Computed values

Formula	Symmetry	Method	Remark	Result	lab value
MnCoRh2Al4	I4mm	GGA-PBEsol	-	calculated density 7.088 g/cm3; mean distance to the closest neighbouring atom 2.525 Å; a-axis lattice constant 4.112 Å; c 23.70 Å; Co–neighbour distance averaged over the 8 closest atoms 2.519 Å; Rh–neighbour distance averaged over the 8 closest atoms 2.538 Å	-
TiNbCo16	No. 12	r²SCAN	doubtful	calculated density 8.796 g/cm3; mean distance to the closest neighbouring atom 2.429 Å; a-axis lattice constant 8.370 Å; b-axis length 7.577 Å; c 7.130 Å; β angle of the conventional unit cell 115.2 deg	-
Cu2SiSe3	No. 36	HSE06	-	calculated density 5.163 g/cm3; mean distance to the closest neighbouring atom 2.314 Å; a-axis lattice constant 11.63 Å; b-axis length 6.771 Å; c 6.403 Å; Se–neighbour distance averaged over the 4 closest atoms 2.393 Å	Cu2SiSe3 (β, monoclinic, Cc): density = 5.237 g/cm³ (X-ray density)
Cs2AgAuBr3Cl3	Fmm2	r²SCAN	-	calculated density 4.742 g/cm3; mean distance to the closest neighbouring atom 2.684 Å; a-axis lattice constant 10.48 Å; b-axis length 10.72 Å; c 11.43 Å; mean nearest-neighbor distance dNN(Cl) 2.355 Å	-
Cs6KNaS4	I-42m	HSE06	-	calculated density 3.273 g/cm3; mean distance to the closest neighbouring atom 3.376 Å; a-axis lattice constant 7.950 Å; c 15.86 Å; K–neighbour distance averaged over the 4 closest atoms 3.464 Å; Na–neighbour distance averaged over the 4 closest atoms 3.283 Å	-
Mg2MnBr6	P-31m	r²SCAN+rVV10	-	calculated density 4.059 g/cm3; mean distance to the closest neighbouring atom 2.672 Å; a-axis lattice constant 6.635 Å; c 6.256 Å; Br–neighbour distance averaged over the 3 closest atoms 2.675 Å	-
CdSiSbAs	No. 24	HSE06	-	calculated density 5.191 g/cm3; mean distance to the closest neighbouring atom 2.511 Å; a-axis lattice constant 6.063 Å; b-axis length 6.192 Å; c 11.49 Å; Sb–neighbour distance averaged over the 2 closest atoms 2.564 Å	-
Fe2RhAu5Al4	No. 139	GGA-PBEsol	-	calculated density 12.17 g/cm3; mean distance to the closest neighbouring atom 2.661 Å; a-axis lattice constant 4.258 Å; c 19.68 Å; Rh–neighbour distance averaged over the 8 closest atoms 2.662 Å; Au–neighbour distance averaged over the 8 closest atoms 2.693 Å	-
Mn2CoBi3S6	No. 12	GGA-PBEsol	-	calculated density 6.935 g/cm3; mean distance to the closest neighbouring atom 2.396 Å; a-axis lattice constant 5.848 Å; b-axis length 10.13 Å; c 8.215 Å; β angle of the conventional unit cell 103.5 deg	-
Sn3Ge3Si5C	No. 8	r²SCAN	-	calculated density 4.526 g/cm3; mean distance to the closest neighbouring atom 2.308 Å; a-axis lattice constant 14.80 Å; b-axis length 3.945 Å; c 9.510 Å; β angle of the conventional unit cell 106.3 deg	-
Mn2FePd3Ni3	No. 155	r²SCAN	not the ground state	calculated density 9.278 g/cm3; mean distance to the closest neighbouring atom 2.457 Å; a-axis lattice constant 7.220 Å; c 7.862 Å; Fe–neighbour distance averaged over the 11 closest atoms 2.605 Å; Mn–neighbour distance averaged over the 11 closest atoms 2.640 Å	-
VMnS4	No. 2	r²SCAN+rVV10	-	calculated density 3.626 g/cm3; mean distance to the closest neighbouring atom 2.346 Å; V–neighbour distance averaged over the 6 closest atoms 2.365 Å	-
BaPb2Br3I3	No. 174	GGA-PBEsol	-	calculated density 6.672 g/cm3; mean distance to the closest neighbouring atom 3.256 Å; a-axis lattice constant 8.370 Å; c 4.808 Å; Ba–neighbour distance averaged over the 9 closest atoms 3.453 Å; Pb–neighbour distance averaged over the 9 closest atoms 3.301 Å	-
Li6TaNbO8	P-1	GGA-PBEsol	-	calculated density 4.979 g/cm3; mean distance to the closest neighbouring atom 1.986 Å; a-axis lattice constant 5.123 Å; b-axis length 5.933 Å; c 5.933 Å; Ta–neighbour distance averaged over the 6 closest atoms 1.996 Å	-
Lu2MoWN6	R3	HSE06	-	calculated density 9.767 g/cm3; mean distance to the closest neighbouring atom 1.938 Å; a-axis lattice constant 5.470 Å; c 14.05 Å; W–neighbour distance averaged over the 3 closest atoms 1.855 Å; Mo–neighbour distance averaged over the 3 closest atoms 1.836 Å	-
CoNiAuAgSn4	No. 8	r²SCAN	-	calculated density 9.542 g/cm3; mean distance to the closest neighbouring atom 2.605 Å; a-axis lattice constant 12.82 Å; b-axis length 4.110 Å; c 7.133 Å; β angle of the conventional unit cell 123.8 deg	-
Ca6HfSe2S6	No. 225	r²SCAN	-	calculated density 3.396 g/cm3; mean distance to the closest neighbouring atom 2.734 Å; a-axis lattice constant 11.46 Å; S–neighbour distance averaged over the 5 closest atoms 2.820 Å; Se–neighbour distance averaged over the 5 closest atoms 2.865 Å	-
Ti4Mo5	I4/mmm	r²SCAN	-	calculated density 7.725 g/cm3; mean distance to the closest neighbouring atom 2.687 Å; a-axis lattice constant 9.562 Å; c 3.156 Å; Ti–neighbour distance averaged over the 14 closest atoms 2.965 Å	-
Fe8Ni2In3Ga	No. 6	GGA-PBEsol	-	calculated density 8.959 g/cm3; mean distance to the closest neighbouring atom 2.428 Å; a-axis lattice constant 6.590 Å; b-axis length 4.117 Å; c 7.160 Å; β angle of the conventional unit cell 111.0 deg	-
V2FeCoPtNi3	No. 44	GGA-PBEsol	-	calculated density 10.48 g/cm3; mean distance to the closest neighbouring atom 2.498 Å; Fe–neighbour distance averaged over the 12 closest atoms 2.526 Å; Co–neighbour distance averaged over the 12 closest atoms 2.526 Å	-
Ag2Pt3Cu3	No. 166	r²SCAN	-	calculated density 14.16 g/cm3; mean distance to the closest neighbouring atom 2.718 Å; a-axis lattice constant 5.522 Å; c 13.21 Å; Pt–neighbour distance averaged over the 12 closest atoms 2.740 Å; Ag–neighbour distance averaged over the 12 closest atoms 2.740 Å	-
Nb3VSe8	No. 44	rVV10	-	calculated density 5.871 g/cm3; mean distance to the closest neighbouring atom 2.606 Å; a-axis lattice constant 3.485 Å; b-axis length 25.87 Å; c 6.032 Å; Nb–neighbour distance averaged over the 6 closest atoms 2.633 Å	-
Tl4CdHgSi2Te8	P-42m	HSE06	-	calculated density 7.001 g/cm3; mean distance to the closest neighbouring atom 2.828 Å; a-axis lattice constant 8.567 Å; c 7.134 Å; Hg–neighbour distance averaged over the 4 closest atoms 2.868 Å; Cd–neighbour distance averaged over the 4 closest atoms 2.866 Å	-
V2Al2B	No. 38	r²SCAN	-	calculated density 4.165 g/cm3; mean distance to the closest neighbouring atom 2.291 Å; a-axis lattice constant 2.994 Å; b-axis length 3.073 Å; c 28.88 Å; B–neighbour distance averaged over the 2 closest atoms 2.176 Å	-